First-principles data

| Compound | Space group | System | Method | Remark | Result |
|---|---|---|---|---|---|
| Si₂H₆* → SiH₃SiH₂* + H* on the Mo/Si-terminated (110) surface of tetragonal MoSi₂ | - | - | harmonic transition-state theory on optB88-vdW//rev-vdW-DF2 | the same calculation in rev-vdW-DF2 missed its lab check on barriers; it probably has a faster way to split | log10 of the reactive sticking probability at 300 °C 0.0 |
| (2×1) Si(100) with Cl on every dimer atom, one each, after 5.1 nm⁻² of the Cl is displaced by F | - | removal of one surface atom as SiF(g), lateral cell area of 1.18 nm² | HSE06//r²SCAN+rVV10 | not checked against measurements; an upper bound | energy required for removal at the least strongly held site found, any ligands being taken from the surface 5.98 eV |
| low-density amorphous InGaZnO₄ (5.53 g/cm³) | - | O atom (bonded to 2 Ga and 1 Zn; 2.80 Å from the defect) at an O vacancy (charge 0; the missing O was bonded to 1 In, 2 Ga and 1 Zn; nearest metals Zn at 1.5 Å, Ga at 1.7 Å, Ga at 2.3 Å, In at 2.4 Å and Ga at 3.7 Å) | HSE06 on r²SCAN geometries | such values missed their lab check; a learned potential made the glass | oxygen-17 quadrupolar coupling C_Q 5.17 MHz |
| α-quartz SiO₂ | P3₂21 | oxygen monovacancy (V_O), charge -1, spin 1/2, about C1 symmetry, nucleus: O with 2 Si at 1.60 to 1.70 Å, 3.8 Å from the atom with the most spin | PBEsol on HSE06 geometries | a lower, rearranged state exists | ¹⁷O Fermi contact term -64.2 MHz; A_dip(¹⁷O) (A∥ = A_iso + 2A_dip) -11.8 MHz; ¹⁷O quadrupolar coupling constant CQ -4.01 MHz; atomic spin population (Voronoi partitioning) 0.081 electrons |
| Os2 P2 Sr1 | I4/mmm | r2SCAN-optimized geometry | LAK + Boltzmann transport with a constant mean free path | the same calculation in r2SCAN missed its lab check | single-band carrier concentration at 295 K from the absolute value of the mean RH 3.31 ×10²² cm⁻³; Hall-effect mobility at 295 K per nm of carrier mean free path 0.939 cm² V⁻¹ s⁻¹ |
| gaseous GaH(PH3) | - | name: hydrido(phosphine)gallium | ωB97M-V//ωB97X-D3(BJ) | - | Ga 4p AO contribution to the ionized MO (vertical ionization) 35 %; H 1s AO contribution to the ionized MO (vertical ionization) 30 %; Ga 4s AO contribution to the ionized MO (vertical ionization) 30 %; weight of the vertical-ionisation hole orbital outside the span of the occupied free-atom shells 4 %; root-mean-square (RMS) radius of the orbital from which the electron is removed in vertical ionization 1.8 Å |
| gas-phase dissociative electron attachment e⁻ + AlMeCl2 → AlCl2⁻ + CH3 | - | - | PBE0-D3(BJ)//ωB97X-D3(BJ) | not checked against measurements | 0 K thermochemical limit for the reaction 1.21 eV |
| amorphous In-Ga-Zn-O (In:Ga:Zn = 2:2:1) | - | O atom (bonded to 2 In and 1 Ga at 1.82 to 2.17 Å), quenched sample no. 7, free of defects | r²SCAN with semicore states | such values missed their lab check; a learned potential made the glass | oxygen-17 quadrupolar coupling C_Q 4.58 MHz |
| isolated Cu adatom at an Mg-alloyed A-type step edge on Cu(111) (Mg in alternate edge sites) | - | - | transition-state theory on RPBE with r²SCAN+rVV10's prefactor | the same calculation in r2SCAN+rVV10 missed its lab check on barriers; the adatom is metastable, as it's lower once it enters or rearranges the surface; the added element's arrangement is assumed; only a scale, as the barrier is under 3 kT | terrace hopping rate per path at 100 °C 1.4e+11 s⁻¹; terrace hopping rate per path at 250 °C 2.9e+11 s⁻¹; terrace hopping rate per path at 400 °C 4.5e+11 s⁻¹ |
| Ag5 Sr1 | P6/mmm | r2SCAN-optimized geometry | HSE06 + Boltzmann transport with a constant mean free path | not checked against measurements | Δρ⊥/ρ0 (orbital, averaged over three axes, Bλ = 100 T·nm) 4.0 %; Δρ⊥/ρ0 (orbital, averaged over three axes, Bλ = 1000 T·nm) 66 %; longitudinal orbital magnetoresistance Δρ/ρ at Bℓ = 100 T nm, averaged over three axes 2.0 %; longitudinal orbital magnetoresistance Δρ/ρ at Bℓ = 1000 T nm, averaged over three axes 26 % |
| reaction Ti(NH3)CpCl3* → Ti(NH2)CpCl3* + H* on N/Ti-terminated TiN(100) | - | - | r²SCAN+rVV10//rev-vdW-DF2 | this method puts whole depositions too far uphill | ΔE_rxn (species adsorbed separately) -0.60 eV |
| V_O with added H near the a-SiO₂/a-InGaZnO₄ interface | - | 1.3 Å into the a-InGaZnO₄ from interface 1 | HSE06 | one site in one model; the passivant doesn't stay bonded at the defect | total spin magnetisation in charge state +2 1 μB; minimum bond length at the H atom (H–O bond), charge state +2 0.997 Å; partial charge of the hydrogen atom from intrinsic atomic orbitals, charge state +2 0.38 e; peak single-atom spin from Hirshfeld population analysis, on Ga, in the +2 charge state 0.38 μB |
| Hf1 O4 Zr1 | Pc | lanthanum replacing zirconium (La_Zr), polar orthorhombic phase, Hf and Zr in alternate (001) planes, charge +1, spin 1, about C1 symmetry, nucleus: Hf with 7 O at 2.02 to 2.27 Å, 7.73 Å from the atom with the most spin | PBEsol on HSE06 geometries | a lower, rearranged state exists; the defect's images may have set the spin's place | atomic spin population (Voronoi partitioning) 0.007 electrons |
| W on Ga's site with added H near the interface of amorphous Al2O3 on amorphous InGa3Zn2O8 | - | 6.3 Å into the amorphous InGa3Zn2O8 from interface 1 | r2SCAN | one site in one model; this method missed its lab check | O-H bond length, charge state +4 0.973 Å; harmonic wavenumber of the O-H stretching vibration for charge state +4 3553 cm⁻¹; anharmonic O–H stretch-mode frequency at charge state +4 3306 cm⁻¹; harmonic O–²H stretching frequency, charge state +4 2587 cm⁻¹; anharmonic O-D stretching frequency, charge state +4 2457 cm⁻¹ |
| hydroxylated m-HfO₂(1̄11) (2.3 terminal OH nm⁻², 2.3 bridging OH nm⁻²) | - | reaction O-H* + O-Hf(NEtMe)3* → (O)2Hf(NEtMe)2* + HNEtMe (later ligand exchange; following O-H* + Hf(NEtMe)4 → O-Hf(NEtMe)3* + HNEtMe; the grafted Hf is bonded to two O of the surface), 1.31 nm² slab cell | r²SCAN+rVV10 | - | ZPVE correction to the activation barrier -0.14 eV; zero-point correction to ΔE_rxn, to the separated products 0.00 eV |
| Si₀.₅Ge₀.₅(100)-2×1 surface with one hydrogen atom bonded to each end of every dimer | - | reaction Ge-H* + GeH4 → Ge-GeH3* + H2, A = 1.22 nm², P = 10 Pa | transition-state theory on HSE06-D3(BJ)//r²SCAN+rVV10 | r2SCAN+rVV10 missed its lab check on sticking probabilities; one random arrangement of the alloy | Ea(from adsorbed state, 250 °C) in the Arrhenius rate law 2.01 eV; log10 of the rate constant from the adsorbed state in s⁻¹ at 250 °C -7.1; log10 of the reverse rate constant in s⁻¹ at 250 °C -13.5; log10 of the reaction probability per surface collision at 250 °C -19.1 |
| gaseous SiMe3(NH2)⁺ | - | doublet, cation of: aminotrimethylsilane | ωB97X-D3(BJ) | - | shortest centre–ligand Si–C bond distance 1.844 Å; longest centre–ligand distance r_max(Si–C) 1.876 Å; Si–N distance 1.836 Å; θ_min(C–Si–C) 114 °; largest angle subtended at Si by two C atoms 117 °; smallest C–Si–N valence angle 97 ° |
| clean m-ZrO₂(1̄11) | - | C atom (bonded to H and 2 C; one of 5 alike) of intact adsorbed aniline, adsorbed at a surface density of 0.75 × 10¹⁴ per cm² | PBEsol ΔSCF on r²SCAN+rVV10 geometries | its lab check passed, but had no case like this | C 1s core ionization energy (relative to the vacuum level of the surface with no adsorbate, calibrated using one experimental peak) 290.04 eV |
| gaseous RhBr2⁺ | - | triplet, cation of: rhodium dibromide | PBE0-D3(BJ)//ωB97X-D3(BJ) | a ground state's spin is unsure | Eel(quintet) − Eel(triplet) -0.06 eV |
| complexation of aqueous [WO₂(OH)₂(H₂O)₂] by C₂H₄O₂ to form [WO₂(C₂H₄O₂)(OH)₂(H₂O)] with loss of H₂O | - | ligand, in any protonation state: acetate | LC-ωPBE-D3(BJ)/SMD//B3LYP-D4 with no outer waters | not checked against measurements, and ωB97M-V/SMD's mean absolute error on binding constants is 8.1 log units | decadic logarithm of Keq at 25 °C 0.3 |
| Al-doped rutile TiO₂ with 1 Al replacing Ti and 1 interstitial Li per 8 formula units | - | most stable configuration found, cell and ions fully relaxed, P1 symmetry, ideal rutile axes (a ≤ b) | r²SCAN+rVV10 | this method missed its lab check; the cell is polar, so this may be a frozen ferroelectric's response; undoped rutile TiO2 comes out much too soft | frequency of the soft mode polarized along a 184 cm⁻¹; b-axis soft-mode frequency 103 cm⁻¹; wavenumber of the soft transverse optical phonon polarised along c 136 cm⁻¹; soft-mode fraction of the ionic dielectric tensor component ε_ion,aa 0.15; soft-mode fraction of the ionic dielectric tensor component ε_ion,bb 0.24; c-axis soft-mode contribution normalized to the c-axis ionic dielectric constant 0.14 |
| sapphire (Al₂O₃) | - | phosphorus replacing aluminum (P_Al), charge -3, spin 1/2, about C1 symmetry, nucleus: Al with 6 O at 1.83 to 1.98 Å, 4.49 Å from the atom with the most spin | DD-PBE0 on HSE06 geometries | this charge is never the stable one; the isotropic part lacks core polarization | a_iso(²⁷Al) 17.9 MHz; axial part b of the aluminum-27 hyperfine interaction (A∥ = A_iso + 2b) 1.18 MHz |
| N1 W1 | Pm3̄m | F trapped at a vacancy of N, F with 4 W and 8 N neighbors | r2SCAN | not checked against measurements; the lowest interstitial has a host atom off its site, which may take a high barrier to reach; in the undisturbed crystal it would dissolve less, bind to vacancies much more strongly and perhaps move faster | interstitial F–vacancy binding energy without zero-point correction (positive = attractive) 3.27 eV; binding energy Eb between the vacancy and the F interstitial (zero-point vibrations included, positive if binding is favourable) 3.27 eV |
| aqueous oxidation of the Si-H bond of Si(NH2)3-H (a cluster model of hydrogen-rich nitride or polysilazane) by H2O2 | - | 3 additional explicit water molecules, 1 M etchant, stepwise oxidation | DLPNO-CCSD(T)/CBS//B3LYP-D4 plus ωB97M-V/SMD solvation | this method missed its lab check | ΔG of adduct intermediate IM4 with respect to the separate reactants at 25 °C -19.3 kJ/mol; Gibbs energy of the fifth transition state relative to the separated reactants (H-O forms, Si-H breaks, O-O breaks and H transfer, 25 °C) 19.6 kJ/mol; Gibbs free energy of the product complex relative to the separated reactants at 25 °C -468.1 kJ/mol |
| interstitial O atom in the vicinity of the SiO₂/Si₃N₄ interface | - | depth of 1.9 Å in amorphous SiO₂ from interface 1, 2 Si neighbor(s) in charge state +2, 2 Si neighbor(s) in charge state -2 | HSE06 | one site in one model; includes a wider rearrangement of the stack; the defect moves or rebonds away from this site; this method missed its lab check | effective electron correlation energy, U_eff, of the defect in charge state -1 -2.34 eV |
| initially bare Ge(100), with buckled dimers (p(2×2)), after adsorbing 4.7 HCl per nm² | - | removal of one surface atom as GeCl4(g), 1.28 nm² cell | r²SCAN+rVV10 | not checked against measurements; a rebuilt layer, which a real surface needn't reach; an upper bound | energy required for removal at the least strongly held site found, any ligands being taken from the surface 3.64 eV |
| the third transition state in the aqueous cleavage of the Si-N bond of Si(CH3)2(NH2)-NHSiH3 (a cluster model of SiCN) by HF with H3O⁺ | - | 3 further explicit waters, etchant at 1 mol/L, its parts already together, associative path; at this point: Si-N breaks | ωB97M-V/SMD//B3LYP-D4 | - | Wiberg bond index (WBI) for the Si-N bond to the departing group 0.18; IAO charge on the central Si atom 1.68 e; intrinsic atomic orbital (IAO) charge of the departing nitrogen -0.99 e |
| metathesis reaction SiCl(CH₃)₃ + SiH₂Cl₂ → SiCl₂(CH₃)₂ + SiH₂ClCH₃ in the gas phase | - | - | ωB97M-V//ωB97X-D3(BJ) | not checked against measurements | ΔrH(298 K) -12.6 kJ/mol; Gibbs free energy change for the reaction at 100 °C and 1 bar -15.5 kJ/mol; Gibbs free energy change for the reaction at 200 °C and 1 bar -16.3 kJ/mol; Gibbs free energy change for the reaction at 300 °C and 1 bar -17.1 kJ/mol; Gibbs free energy change for the reaction at 400 °C and 1 bar -17.9 kJ/mol |
| SiC | P63mc | slip by 1/3[-1-123] on (11-22), between atomic planes 0.99 Å apart | r2SCAN | not checked against measurements | unstable SFE with out-of-plane relaxation only 5277 mJ/m²; normalised shear displacement at the peak of the γ-line, out-of-plane relaxation only 0.75; τ_max (relaxed only along the normal) 61.65 GPa |
| Ru interstitial in a-Si₄O₅N₂ | - | charge q = +3, EF − E_VBM = Eg/2, mean of the per-cell minimum-energy sites | r²SCAN+rVV10 on r²SCAN geometries | not checked against measurements; a learned potential made the glass | solution energy relative to bulk Ru 8.35 eV; insertion energy relative to an isolated Ru atom 1.68 eV |
| an O vacancy near the interface of HfO2/SiO2 on Si(110) | - | 4.8 Å into the amorphous HfO2 from interface 2, the first interface of SiO2 with HfO2, at a site bonded to 3 Hf | HSE06 | one site in one model; not converged with the cell's size; a lower structure may be missing; this method missed its lab check; includes rebonding | E − Ev of Si for the vertical +2 → +1 transition 2.29 eV; reorganization energy in the final charge state, q = +2 → +1 1.37 eV; ΔQ between the relaxed geometries of charge states +2 and +1 34.4 amu^½ Å |
| transformation of HOCl plus GeH₂(GeH₃)₂ into HCl plus GeH(OH)(GeH₃)₂ under aqueous conditions | - | purely implicit solvation in pure water, undissociated molecules at 1 M | PBE0-D3(BJ)/SMD//B3LYP-D4 | checked against only a few measurements | ΔrG(25 °C) -263.2 kJ/mol |